{"compound": "monoclinic Sr4ZnCdO6", "space_group": "C2/m, no. 12", "system": "at 6 gigapascals", "method": "hybrid DFT (HSE06)", "maximum distance from Zn to its first-shell neighbors [Å]": 2.107, "relative change in volume ΔV/V_0 [%]": -5.772}
{"compound": "monoclinic Zn2LaAuTe4", "space_group": "P2/m, no. 10", "system": "at 1 gigapascals", "method": "DFT (r2SCAN)", "remark": "doubtful: the cell's symmetry or starting geometry may have kept it from a lower structure", "maximum distance from Zn to its first-shell neighbors [Å]": 2.945, "relative change in volume ΔV/V_0 [%]": -2.437}
{"compound": "monoclinic AuZn5", "space_group": "P2_1/m, no. 11", "system": "ε_biax = -2.25% in the (010) plane", "method": "DFT (r2SCAN)", "maximum distance from Zn to its first-shell neighbors [Å]": 2.957, "strain perpendicular to the (010) plane [%]": 2.466}
{"compound": "Cu2ZnSiSe4", "space_group": "Pmn21", "system": "at 0.5 GPa", "method": "DFT (r2SCAN)", "maximum distance from Zn to its first-shell neighbors [Å]": 2.490, "relative change in volume ΔV/V_0 [%]": -0.713}
{"compound": "Sc2Au2Zn3", "space_group": "C2/m", "system": "+1.2% biaxial strain in the (100) plane", "method": "DFT (r2SCAN)", "maximum distance from Zn to its first-shell neighbors [Å]": 2.719, "strain perpendicular to the (100) plane [%]": -1.431}
{"compound": "orthorhombic Sc2Ni2Zn", "space_group": "Immm, no. 71", "method": "DFT (r2SCAN)", "maximum distance from Zn to its first-shell neighbors [Å]": 2.475}
{"compound": "Cu2ZnGeTe4", "space_group": "Ama2", "method": "DFT (r2SCAN)", "maximum distance from Zn to its first-shell neighbors [Å]": 2.661}
{"compound": "orthorhombic Cd6MgZnS6Se2", "space_group": "Fmm2, no. 42", "method": "DFT (r2SCAN)", "maximum distance from Zn to its first-shell neighbors [Å]": 2.367}
{"compound": "orthorhombic Cu4Zn3", "space_group": "Immm, no. 71", "method": "DFT (r2SCAN)", "maximum distance from Zn to its first-shell neighbors [Å]": 2.689}
{"compound": "orthorhombic PbZn3SSe3", "space_group": "Pmm2, no. 25", "method": "hybrid DFT (HSE06)", "maximum distance from Zn to its first-shell neighbors [Å]": 2.669}
{"compound": "ZnN6", "space_group": "C2", "system": "at 2 GPa", "method": "DFT (r2SCAN)", "maximum distance from Zn to its first-shell neighbors [Å]": 2.042, "relative change in volume ΔV/V_0 [%]": -7.613}
{"compound": "HgZn3SSe3", "space_group": "Cm", "system": "+2.4% biaxial strain in the (001) plane", "method": "DFT (r2SCAN)", "maximum distance from Zn to its first-shell neighbors [Å]": 2.498, "strain perpendicular to the (001) plane [%]": -2.580}